First-principles data

At the PET-MAD-S 1.6 (machine-learned potential) level, ordered Hg0.6Zn0.4Se (Cm) shows a shear modulus (Hill average) of 18.34 GPa, a Young's modulus (Hill average) of 49.19 GPa, a Poisson's ratio (Hill average) of 0.341, a longitudinal speed of sound in a polycrystal of 3.289 km/s, a transverse speed of sound in a polycrystal of 1.617 km/s and an elastic Debye temperature of 180.9 K.